1. cubic AlB₃P₄ (P-43m, #215): PBEsol D_calc 2.780 g/cm3, average nearest-neighbor distance ⟨dNN⟩ 2.050 Å, unit-cell parameter a 4.784 Å, mean B–neighbor distance (4 nearest neighbors) 2.025 Å
2. WMoTeS3 (P3m1): rVV10 D_calc 6.857 g/cm3, average nearest-neighbor distance ⟨dNN⟩ 2.499 Å, unit-cell parameter a 3.301 Å, length of lattice vector c 12.92 Å, mean Te–neighbor distance (3 nearest neighbors) 2.740 Å, mean S–neighbor distance (3 nearest neighbors) 2.452 Å
3. Al5CuNi4 (C2/m): PBE D_calc 5.434 g/cm3, average nearest-neighbor distance ⟨dNN⟩ 2.428 Å, unit-cell parameter a 11.73 Å, lattice parameter b 4.019 Å, length of lattice vector c 6.693 Å, ∠(a, c) of the conventional cell 123.0 °
4. monoclinic NbSnSeS₃ (Pm, #6): PBE+D3(BJ) D_calc 4.870 g/cm3, average nearest-neighbor distance ⟨dNN⟩ 2.505 Å, unit-cell parameter a 5.688 Å, lattice parameter b 3.532 Å, length of lattice vector c 6.565 Å, ∠(a, c) of the conventional cell 91.31 °
5. rhombohedral YInAl₂O₆ (R3, #146): PBE D_calc 5.226 g/cm3, average nearest-neighbor distance ⟨dNN⟩ 1.998 Å, unit-cell parameter a 5.315 Å, length of lattice vector c 13.78 Å, mean In–neighbor distance (6 nearest neighbors) 2.202 Å, mean Y–neighbor distance (6 nearest neighbors) 2.289 Å
6. cubic ordered AgI₀.₇₅Br₀.₂₅ (Pm-3m, #221): PBEsol D_calc 7.160 g/cm3, average nearest-neighbor distance ⟨dNN⟩ 2.957 Å, unit-cell parameter a 5.915 Å, mean Br–neighbor distance (6 nearest neighbors) 2.957 Å, mean I–neighbor distance (6 nearest neighbors) 2.957 Å
7. TiO2 (P3121): PBEsol D_calc 2.245 g/cm3, average nearest-neighbor distance ⟨dNN⟩ 1.808 Å, unit-cell parameter a 5.712 Å, length of lattice vector c 6.273 Å, mean Ti–neighbor distance (4 nearest neighbors) 1.808 Å [measured: TiO2 (phase not stated): density 4.26 g/cm³ (theoretical density)]
8. CoRhAg2Cu4 (P4/nmm): PBEsol D_calc 10.15 g/cm3, average nearest-neighbor distance ⟨dNN⟩ 2.580 Å, unit-cell parameter a 3.899 Å, length of lattice vector c 13.60 Å, mean Rh–neighbor distance (12 nearest neighbors) 2.657 Å
9. YSc3Pt4Bi4 (P-43m): PBEsol D_calc 11.12 g/cm3, average nearest-neighbor distance ⟨dNN⟩ 2.797 Å, unit-cell parameter a 6.500 Å, mean Y–neighbor distance (4 nearest neighbors) 2.867 Å, mean Sc–neighbor distance (4 nearest neighbors) 2.798 Å
10. TaTi3Si4 (Fmmm): PBE D_calc 6.054 g/cm3, average nearest-neighbor distance ⟨dNN⟩ 2.612 Å, unit-cell parameter a 7.193 Å, lattice parameter b 7.577 Å, length of lattice vector c 8.794 Å, mean Ti–neighbor distance (12 nearest neighbors) 2.785 Å
11. Cd3ZnTe3S (R3m): PBEsol D_calc 5.648 g/cm3, average nearest-neighbor distance ⟨dNN⟩ 2.551 Å, unit-cell parameter a 8.815 Å, length of lattice vector c 10.71 Å, mean Te–neighbor distance (4 nearest neighbors) 2.754 Å, mean S–neighbor distance (4 nearest neighbors) 2.528 Å
12. tetragonal Mo₂CuNiAl₈ (P4/mmm, #123): PBEsol D_calc 4.280 g/cm3, average nearest-neighbor distance ⟨dNN⟩ 2.540 Å, unit-cell parameter a 6.104 Å, length of lattice vector c 5.519 Å, mean Cu–neighbor distance (10 nearest neighbors) 2.627 Å, mean Ni–neighbor distance (10 nearest neighbors) 2.575 Å